[HSE06 ΔSCF on r²SCAN+rVV10 geometries] a-InGaZnO₄ functionalized with OH at 6.9 groups/nm², surface Ga atom (bonded to 3 O, and to O of the adsorbate; 1.1 Å below the adsorbate-free surface's top heavy atom) beside the adsorbed product of the step O-GaEt2* + H2O → O-GaEt(OH)* + C2H6 (earlier: GaEt3 binds at O-H and loses Et as C2H6), at a coverage of 0.86/nm² (remark: its lab check passed, but had no case like this; one small patch, and a learned potential made the glass; the surface is metastable, as it has a lower form; the product may have lower forms): core-level Ga 2p3/2 binding-energy shift (relative to the substrate's own line) = 0.85 eV